compound, space group, system, functional, calculated band gap [eV], measured
Cd8Pt, I4/mmm, -, DFT (LDA), 0.0, -
antiperovskite Ca3SnO, Pm-3m, +1.5% biaxial strain in the (110) plane, DFT-PBEsol, 0.0, -
AlGa5N2As4, P3m1, -, DFT-HSE06, 0.0, -
BeCdPb2As4, I-4, -3.6% uniaxial strain along [110], DFT-HSE06, 0.0, -
PbMgSe2, Amm2, on the lattice of PbCdSe2, GW (G₀W₀@r2SCAN), 1.3, -
MgUBa2S6, Fm-3m, -, N12-SX, 2.1, -
Zn2Rh4TiMg, P4/mmm, +2.4% shear strain between [100] and [001], DFT-HSE06, 0.0, -
Pt5Ta, P-62m, on the lattice of TaAu5, BEEF-vdW, 0.0, -
SnTi3, Pm-3m, +2.25% shear strain between [110] and [001], HISS, 0.0, -
C50H48N6S2, P-1, -, PBE0, 1.8, -
FeAu4Cu3, Pmmm, -, PBEsol+SOC, 0.0, -
CsY2TlTe4, P-6m2, -, AM05, 1.1, -
Mg6BeTe7, R3, -, DFT-HSE06, 3.3, -
RhCoHf2, P4/mmm, -, DFT (LDA), 0.0, -
CuAu-ordered CuInS2, P-4m2, -, PBEsol+D3, 0.0, CuInS2 (phase not stated): band gap = 1.45 eV (photocathode material)
Cd8SeTe7, Fmm2, -, DFT-r2SCAN, 1.1, -
YB12, Fm-3m, on the lattice of UB12, PBEsol+SOC, 0.0, "unstrained YB12 (Fm-3m): band gap = 0 eV (a metal, no gap)"
BiZnSrH, P3m1, -, DFT-HSE06, 1.2, -
Ba3ZnTaNbO9, P3m1, -, DFT-HSE06, 4.7, -
Mn3CrNb4, P4/mmm, -, DFT-PBEsol, 0.0, -
AlAg3Pd4, I4/mmm, on the lattice of Pd4Zn3Al, DFT-HSE06, 0.0, -
HfTiMo2O10, P-1, -, BEEF-vdW, 2.3, -
Cr4BC, I422, +1.6% biaxial strain in the (001) plane, DFT-r2SCAN, 0.0, -
RbIrS2, P63/mmc, -, DFT-HSE06, 2.3, -